Within PET-OMAD-S (machine-learned potential), tetragonal MgAgCu₂ [I4̄m2] is found to have a softest optical mode frequency at q = 0 (negative if unstable) of 102.9 cm^-1. Within LAK, cubic MgAgIn [F4̄3m] is found to have an electronic density of states near the Fermi level (within about 0.2 eV) of 0.407 states/eV per atom and an average band velocity magnitude at E_F of 11.09 10⁵ m/s.